{"compound": "reaction MoCpCl* → Mo(Cp)* + Cl* on Mo(110)", "method": "harmonic transition-state theory on r2SCAN+rVV10//rev-vdW-DF2", "remark": "the same calculation in rev-vdW-DF2 missed its lab check on barriers", "200 °C forward rate constant, log10(k/s⁻¹)": 8.8, "300 °C forward rate constant, log10(k/s⁻¹)": 9.6, "400 °C forward rate constant, log10(k/s⁻¹)": 10.1, "lg(k_rev/s⁻¹) at 300 °C, site-normalised, unit coverages": 10.1}
{"compound": "bond scission step c-[C(CC)CHCHC(CO)CHCH]* → c-[C(CC)CHCHCCHCH]* + CO* on Ru(10-11)", "method": "harmonic transition-state theory on rev-vdW-DF2", "remark": "this method missed its lab check on barriers", "200 °C forward rate constant, log10(k/s⁻¹)": 5.3, "300 °C forward rate constant, log10(k/s⁻¹)": 7.0, "400 °C forward rate constant, log10(k/s⁻¹)": 8.2, "lg(k_rev/s⁻¹) at 300 °C, site-normalised, unit coverages": 4.9}
{"compound": "CH2C(O)CHCO* dissociation into CH2C(CH)O* and CO* on Rh(111)", "method": "harmonic transition-state theory on RPBE//rev-vdW-DF2", "200 °C forward rate constant, log10(k/s⁻¹)": 7.7, "300 °C forward rate constant, log10(k/s⁻¹)": 8.8, "400 °C forward rate constant, log10(k/s⁻¹)": 9.6, "lg(k_rev/s⁻¹) at 300 °C, site-normalised, unit coverages": 3.4}
{"compound": "PO* dissociation to O* and P* on the Ir(111) surface", "method": "harmonic transition-state theory on r2SCAN+rVV10//rev-vdW-DF2", "remark": "the same calculation in rev-vdW-DF2 missed its lab check on barriers", "200 °C forward rate constant, log10(k/s⁻¹)": -4.6, "300 °C forward rate constant, log10(k/s⁻¹)": -1.6, "400 °C forward rate constant, log10(k/s⁻¹)": 0.5, "lg(k_rev/s⁻¹) at 300 °C, site-normalised, unit coverages": 1.5}